{"compound": "GeScBiTe4", "space_group": "I-4m2", "method": "DFT-PBEsol", "remark": "doubtful: the cell and its end members may not have kept one structure", "mixing energy relative to GeSc2Te4 and GeBi2Te4 in the I-4m2 structure [meV/atom]": 24.46}